DFT results

CaGe3S4 (Pm), neutral S vacancy (site 4 of 4), 32-atom cell, from the pure elements | DFT (LDA) (remark: doubtful: it includes the strain energy of another functional's geometry) | formation enthalpy: 2.32 eV